DFT results

Compound & Space group & System & Theory & Remark & Ionization energy [eV] \\
\hline
ZrGeO$_{4}$ (110) & #141 & 7.1 Å film & r²SCAN+rVV10 & - & 8.0 \\
K2MgH4 & I4/mmm & (001) surface, 13.4 Å film & PBEsol+D3(BJ) & - & 3.6 \\
WCa$_{2}$O$_{5}$ (001) & #5 & 5.4 Å film & DFT (PBEsol) & - & 5.1 \\
Mo$_{2}$WSn$_{2}$S$_{10}$ & #8 & free-standing 2D crystal, 1 layer & GAM & - & 5.6 \\
Si7C & I-42m & (100) surface, 12.9 Å film & r2SCAN meta-GGA & - & 4.8 \\
HfZrSe3Te & C2/m & sheet, 2 layers & rVV10 & doubtful: the cells may differ in a second way, such as a distortion that only some of them made, so their differences needn't come from the stated change & 5.3 \\
Ag2CdGeSe2Te2 & Fmm2 & (110) surface, 9.2 Å film & DFT-LDA & - & 5.3 \\
SnCdK$_{2}$S$_{4}$ (100) & #121 & 15.4 Å film & DFT (PBEsol) & - & 6.1 \\